First-principles data

Formula & Space group & System & Theory & Remark & Result \\
\hline
In₄NP₃ & Amm2 & Ru-for-In substitution (next to 4 P), 1 of 16 replaced & r²SCAN & - & cell length a 3.984 Å; lattice constant b 8.050 Å; cell parameter along the c axis 11.27 Å; ⟨d⟩ from the doped site to its 4 NNs 2.235 Å; atomic volume change ΔΩ/Ω0 -1.641 % \\
Sc₂S₂Se & Immm & (100) face, t_film = 3.7 Å & HSE06 & - & calculated bandgap energy 2.43 eV \\
CoRe2O8 & P-3 & neutral O vacancy (1-fold site), 33-atom cell & LDA & - & density of states within about 0.4 eV of the Fermi energy 0.394 states/eV per atom; DOS spin polarization near EF -78.45 %; total spin magnetic moment of the cell 8.642 Bohr magnetons; largest single-site spin moment (m_max) 2.483 Bohr magnetons \\
Al₃Cu₄W & P4/mmm & (110) face, t_film = 9.7 Å & PBEsol & doubtful & density of states within about 0.2 eV of the Fermi energy 0.361 states/eV per atom \\